Calculated properties

| crystal | system | functional | remark | initial-state contribution to the O 1s binding energy shift from the average over O atoms in the defect-free film [eV] | initial-state O 1s core-level binding energy shift relative to the same atom in the defect-free structure [eV] |
|---|---|---|---|---|---|
| amorphous InZnO_x (In/Zn = 2/1) | O atom (bonded to 3 In and 1 Zn; 3.91 Å from the defect) at an O vacancy (charge +2; the missing O was bonded to 1 In and 3 Zn; nearest metals Zn at 1.9 Å, Zn at 2.3 Å, Zn at 2.4 Å, In at 2.5 Å and In at 3.3 Å) | DFT-r2SCAN | not checked against measurements; a learned potential made the glass; without the cell's charged background, about 0.2 eV higher per unit of positive charge; with the core hole its sign may differ | 0.60 | 0.13 |
| amorphous In-Ga-Zn oxide (In:Ga:Zn = 1:4:1) | O atom (bonded to 3 Ga; 2.96 Å from the defect) at an O vacancy (charge 0; the missing O was bonded to 3 Ga; nearest metals Ga at 1.4 Å, Ga at 1.7 Å, Ga at 2.4 Å, Ga at 3.5 Å and In at 3.6 Å) | DFT-r2SCAN | not checked against measurements; a learned potential made the glass; with the core hole its sign may differ | -0.01 | -0.20 |
| amorphous InGaO_x (In/Ga = 2/1) | O atom (bonded to 4 In; 2.41 Å from the defect) at interstitial H (charge +1; as a hydroxyl; nearest metals Ga at 2.2 Å, Ga at 2.5 Å, In at 2.7 Å, In at 2.8 Å and Ga at 2.8 Å) | DFT-r2SCAN | not checked against measurements; a learned potential made the glass; without the cell's charged background, about 0.2 eV higher per unit of positive charge; with the core hole its sign may differ | 0.21 | 0.04 |
| amorphous InGaZnO_x (In/Ga/Zn molar ratio 5/1/3) | O atom (bonded to 1 In and 3 Zn; 3.33 Å from the defect) at interstitial H (charge -1; as a hydroxyl; nearest metals Zn at 2.5 Å, Zn at 2.8 Å, In at 2.8 Å, In at 2.8 Å and Zn at 2.8 Å) | DFT-r2SCAN | not checked against measurements; a learned potential made the glass; it may ionize in a larger cell; metals trap two of the electrons, and in HSE06 such forms are almost never as stable as charge +1; includes a lasting rearrangement of the glass; without the cell's charged background, about 0.2 eV higher per unit of positive charge; with the core hole its sign may differ | 0.19 | 0.35 |
| amorphous InZnO_x (In/Zn = 1/1) | O atom (bonded to 3 In; 2.97 Å from the defect) at interstitial H (charge -1; as H on metal; nearest metals In at 1.8 Å, In at 2.7 Å, Zn at 2.9 Å, In at 2.9 Å and Zn at 3.5 Å) | DFT-r2SCAN | not checked against measurements; a learned potential made the glass; the structure isn't a minimum in HSE06; usually not the lowest form at this charge; without the cell's charged background, about 0.2 eV higher per unit of positive charge; with the core hole its sign may differ | -0.43 | -0.36 |
| InGaZnO4 in the amorphous state | O atom (bonded to 1 In, 1 Ga and 2 Zn; 3.09 Å from the defect) at an O vacancy holding two H (charge 0; as one H on metal and a hydroxyl; the missing O was bonded to 3 In; nearest metals In at 2.0 Å, In at 2.2 Å, In at 2.3 Å, Zn at 3.0 Å and In at 3.2 Å) | DFT-r2SCAN | not checked against measurements; a learned potential made the glass; includes a lasting rearrangement of the glass; with the core hole its sign may differ | 0.31 | -0.07 |
| amorphous InGaZnO_x (In/Ga/Zn molar ratio 3/1/1) | O atom (bonded to 4 In; 3.43 Å from the defect) at interstitial H (charge -1; as a hydroxyl; nearest metals In at 2.6 Å, Zn at 2.8 Å, In at 2.8 Å, In at 2.9 Å and In at 3.0 Å) | DFT-r2SCAN | not checked against measurements; a learned potential made the glass; it may ionize in a larger cell; metals trap two of the electrons, and in HSE06 such forms are almost never as stable as charge +1; includes a lasting rearrangement of the glass; without the cell's charged background, about 0.2 eV higher per unit of positive charge; with the core hole its sign may differ | -0.09 | -0.12 |
| amorphous InGaO_x (In/Ga = 3/1) | O atom (bonded to 3 In and 1 Ga; 2.58 Å from the defect) at an O vacancy with one H 3.2 Å away (charge -1; as H on metal; the missing O was bonded to 4 In; the metals nearest to the vacant site are In at 1.8 Å, In at 1.8 Å, In at 2.4 Å, In at 3.8 Å and In at 3.8 Å) | DFT-r2SCAN | not checked against measurements; a learned potential made the glass; metals trap two of the electrons, and in HSE06 such forms are almost never as stable as charge +1; without the cell's charged background, about 0.2 eV higher per unit of positive charge; with the core hole its sign may differ | -0.53 | -0.31 |